Task: estimate the CAM-B3LYP result for a Sr-for-Ca substitution in orthorhombic CaYCuSTe<sub>2</sub> (space group Cmcm) (substituted fraction x = 1/6).
Answer: calculated maximum gap around the Fermi energy 4.270 eV and calculated energy separation between the highest filled and lowest empty states 4.270 eV

Q: What does DFT (LDA) give for the triclinic TaW(010) surface (space group P-1) (10.5 Å thick) (remark: doubtful: it includes the strain energy of another functional's geometry)?
A: The E<sub>surf</sub> is 3.57 J/m^2.

Task: estimate the rev-vdW-DF2 result for tetragonal YSc<sub>4</sub> (space group I4/mmm) (remark: doubtful: it includes the strain energy of another functional's geometry).
Answer: ΔH<sub>f</sub> 0.07 eV atom⁻¹

Task: estimate the B3LYP result for a neutral Te vacancy (4-fold site) in Sr2Bi2O2Te3 (space group C2/m) (27-atom cell).
Answer: calculated maximum gap around the Fermi energy 1.415 eV and calculated energy separation between the highest filled and lowest empty states 1.415 eV